First-principles data

Within PBEsol, a neutral Ta vacancy in Ta2VC3 [I4/mmm] (30-atom cell) is found to have a near-Fermi-level density of states (DOS, window half-width ≈ 0.4 eV) of 0.379 states/eV per atom.

Manganese substituting for vanadium in zirconium titanium vanadium carbide ZrTi₂VC₄ [Pmmm] (1 out of 4) was studied in PBE, where its near-Fermi-level density of states (DOS, window half-width ≈ 0.4 eV) equals 0.304 states/eV per atom, its spin polarization ratio near the Fermi energy equals -4.05 %, its total magnetization of the cell equals 2.251 μB and its largest atomic spin magnetic moment equals 2.303 μB.